Calculated properties

Compound; Case; Functional; E_strained − E_unstrained [meV per atom]; Mean in-plane stress (σxx + σyy)/2 (negative in compression) [N/m]
WMoSe4; two-dimensional (2D) nanosheet, +3% in-plane biaxial strain; Stillinger-Weber (force field); 24.41; 3.865